Computed values

Crystal, Case, Method, Remark, Result
"HfO2(-111) (monoclinic, fluorinated surface, 18.3 F/nm²)", "etch step HCl(g) → Cl (on 1 Hf) + H (on 1 O), with the surface's Hf-F and Hf-F formed, and O-Hf and Hf-F parted (HCl splitting its H-Cl bond, starting over Hf and O), 1.31 nm² surface cell", r2SCAN+rVV10, "the saddle covers only a later part of the step; the surface is metastable, as it has a lower form", "chlorine-hydrogen distance in the transition-state geometry, for the bond that breaks 1.59 Å; lower bound on the imaginary frequency of the transition state 462 cm^-1"
monoclinic Ga2O3, "nearest-neighbor Al_Ga–Mg_Ga pair, charge 0, spin 1/2, on the Ga site with 6 O at a mean 2.00 Å and the Ga site with 6 O at a mean 2.00 Å, about C1 symmetry, nucleus: Ga with 4 O at 1.81 to 1.86 Å, 3.23 Å from the atom with the most spin", r2SCAN on HSE06 geometries, the isotropic part lacks core polarization; in a test radical the isotropic part was over 25% off the all-electron value, ⁶⁹Ga isotropic hyperfine coupling -16.1 MHz; axial hyperfine coupling constant b of ⁶⁹Ga (with A∥ = a + 2b) 0.67 MHz